rutile HfO2, V_{O}^{0}, 24-atom cell, Hf-rich
functional: LAK
remark: doubtful: it includes the strain energy of another functional's geometry
defect formation enthalpy ΔHf: 1.57 eV

Al1 B1 N2 (Pmc21), H_{i}^{0}, 64-atom cell, from the pure elements
functional: RPBE
remark: doubtful: it includes the strain energy of another functional's geometry
defect formation enthalpy ΔHf: 3.55 eV